Formula & Space group & Case & Method & Calculated energy gap [eV] \\
\hline
In2Ga2P3As & Cm & (010) surface, 4.0 Å film & r2SCAN meta-GGA & 2.1 \\
La3GeS2 & P-3m1 & (11-20) surface, 6.4 Å film & r2SCAN+SOC & 0.0 \\
CdIn4Sb4S & R3m & - & HSE06 hybrid DFT & 0.3 \\
cubic TaMn (110) surface & #221 & t_film = 6.4 Å & optPBE-vdW & 0.0 \\